Computed values

amorphous In-Ga oxide (In:Ga = 1:5), O atom (neighbours Ga at 1.85 Å (which has 5 O), Ga at 1.86 Å (3 O), Ga at 1.88 Å (5 O); 2.91 Å from the defect) at interstitial H (charge -1; as H on metal; nearest metals Ga at 1.5 Å, Ga at 2.2 Å, Ga at 2.6 Å, Ga at 3.2 Å and Ga at 3.3 Å) by HSE06 ΔSCF on r2SCAN geometries (remark: not checked against measurements; a learned potential made the glass; usually not the lowest form at this charge; without the cell's charged background, about 0.2 eV higher per unit of positive charge) -> O 1s core-level binding energy shift relative to the O average in the defect-free film 0.08 eV
an O vacancy near the interface of amorphous Al2O3 on ZnO(11-20), 3.5 Å into the amorphous Al2O3 from interface 2, at a site bonded to 3 Al by HSE06 (remark: one site in one model) -> net spin polarization N↑ − N↓ in charge state +2 0.00 μB, shortest Al···Al separation across the vacancy, charge state +2 4.10 Å
antipolar orthorhombic (Pbca) Hf0.5Zr0.5O2 with Y on 6.25% of the cation sites and H on 3.12% of the anion sites, stress-free, one quasi-random Hf15Zr15Y2O62H2 cell by LDA (remark: not checked against measurements) -> shortest pseudocubic lattice parameter 4.981 Å, intermediate edge length of the pseudocubic cell 5.035 Å, longest cell edge in the pseudocubic setting 5.201 Å
monoclinic ZrO2, defect pair of substitutional hafnium on the zirconium site and substitutional fluorine on the oxygen site, charge 0, spin 1/2, on the O site with 3 Zr at a mean 2.09 Å, about C1 symmetry, nucleus: Zr with 7 O at 2.09 to 2.28 Å, 3.37 Å from the atom with the most spin by HSE06 (remark: hardly checked against measurements for such a metal; much of the isotropic part may be the PAW potential's error; the isotropic part is numerically unsure by about 3 MHz; the orbital term is left out, and may be large; the isotropic part lacks core polarization) -> A(⁹¹Zr) principal value (smallest in magnitude) 12.1 MHz, A(⁹¹Zr) principal value (middle in magnitude) 23.6 MHz, largest-magnitude principal value of the ⁹¹Zr hyperfine tensor 26.9 MHz
CO decomposition (CO* → C* + O*) on Si-terminated TaSi2(10-12) predosed with 15.7 Si per nm², supercell area of 1.53 nm² by r2SCAN+rVV10//rev-vdW-DF2 (remark: the same calculation in rev-vdW-DF2 missed its lab check on clean surfaces' barriers; an adsorbed state may be short-lived; the layer has a lower arrangement that the search missed; the saddle has no imaginary mode on a rigid slab; the surface itself rearranges; the layer is metastable) -> E_TS − E_IS, with the adsorbed reactant as initial state 0.57 eV
alpha-Al2O3, defect pair of substitutional zinc on the aluminum site and substitutional lanthanum on the aluminum site, charge -1, atom: Al with 6 O at 1.84 to 1.98 Å, 2.8 Å from the defect by PBEsol ΔSCF on r2SCAN geometries (remark: such values missed their lab check, which had only other elements) -> ΔE_B(Al 2p) relative to the perfect crystal -0.64 eV
Al(N(CH3)2)2(C5H4Et) adsorbed on the Al/Ru-terminated (110) surface of RuAl by rev-vdW-DF2 (remark: this method missed its lab check; an adsorbate's ring lies on the surface, and has nearly left its metal) -> adsorption energy, with more negative values meaning stronger binding -4.19 eV, energy of formation from Al(s), CH4(g), NH3(g) and H2(g) 6.13 eV
amorphous InGaZnO4 surface model (OH coverage = 6.9 nm⁻²), band of the antisymmetric deformation of CH3 bonded to N (4 modes per cell) at the reacting site before the step O-H* + O-SiMe2(NMe2)* → (O)2SiMe2* + HNMe2 (earlier: SiMe2(NMe2)2 binds at O-H and loses NMe2 as HNMe2), 1.2 nm² surface cell by r2SCAN+rVV10 (remark: such values missed their lab check in r2SCAN+rVV10; one small patch, and a learned potential made the glass) -> intensity-weighted mean harmonic frequency 1483 cm-1, harmonic frequency ω of the deuterated analog (D for H) 1066 cm-1
one Ta adatom at the A step of Cu(111), the step with a square microfacet by transition-state theory on r2SCAN+rVV10 (remark: this method missed its lab check on barriers; the adatom is metastable, as it's lower once it enters or rearranges the surface; functionals disagree on its spin) -> hopping rate per path along the step edge, at its foot, at 25 °C 1.4e+07 s⁻¹, hopping rate per path along the step edge, at its foot, at 100 °C 1.5e+08 s⁻¹, hopping rate per path along the step edge, at its foot, at 250 °C 2.4e+09 s⁻¹, hopping rate per path along the step edge, at its foot, at 400 °C 1.1e+10 s⁻¹
a-InGaZnO (In:Ga:Zn = 5:1:6), Zn atom (bonded to 4 O at 1.90 to 2.12 Å), pristine, quenched model 6 by r²SCAN (remark: such values missed their lab check; a learned potential made the glass) -> ⁶⁷Zn C_Q 28.1 MHz, EFG tensor asymmetry 0.56
amorphous Si40O70 cell representing SiOₓ at x = 1.75, one HF molecule, at one cell's bottleneck, in a ring of 10 Si and 9 O atoms, centred 1.97 Å from the nearest atom of the undisturbed glass, closest contact H to O 1.49 Å by rev-vdW-DF2 on r2SCAN+rVV10 geometries (remark: not checked against measurements; the glass is a bond-switching model) -> gas permeation barrier, taken as the maximum insertion energy along the easiest path through the glass with respect to the free gas 0.26 eV, diffusion activation energy E_D (maximum along the most favourable pathway through the glass, measured from the most stable site) 0.66 eV
Sc_S point defect in suspended monolayer 2H-WS2 by rev-vdW-DF2 (remark: such values missed their lab check) -> E(+/0) - E_VBM 0.20 eV, E_CBM - E(+/0) 1.67 eV, CTL (+1/0) w.r.t. vacuum -5.73 eV, E(0/-) - E_VBM 1.42 eV, E_CBM - E(0/-) 0.44 eV, CTL (0/-1) w.r.t. vacuum -4.51 eV
ZrCl4 adsorbed on an α-cristobalite SiO2(101) slab carrying 4.9 NH2 per nm², associative (non-dissociative) adsorption at 0.61 nm⁻² by rev-vdW-DF2//r2SCAN+rVV10 (remark: not checked against measurements; the surface is metastable, as it has a lower form) -> E_ad (negative values indicate attraction to the surface) -1.42 eV
pristine Ru(0001), ordered monolayer of the amine C18H39N (R-NH2 → RNH2*, R = octadecyl), packing density 4.54 molecules/nm², 2 per supercell by rev-vdW-DF2 (remark: not checked against measurements) -> SAM formation energy per molecule vs the unfunctionalized surface and gas-phase precursor (negative if exothermic) -2.46 eV, ΔE_rxn per unit area (vs uncoated surface + gas, negative if exothermic) -11.2 eV/nm², substrate work function before coating 5.37 eV
Si dangling bond (backed by two C and one N) with added SH near the interface of nitrided SiO2 on 4H-SiC(11-20), interface 2, 0.7 Å inside the 4H-SiC by HSE06 (remark: one site in one model; one charge is only metastable; a lower structure may be missing; this method missed its lab check) -> ε(+1/0) − E_VBM, 4H-SiC -0.26 eV
zircon-type HfSiO4, substitutional nitrogen on the oxygen site, net magnetization 1 μB (q = 0), 0 μB (q = -1) by DD-r2SCAN -> configuration coordinate displacement ΔQ for the 0/-1 transition 2.71 amu^½ Å, largest shift in atomic position between the relaxed 0 and -1 charge states 0.14 Å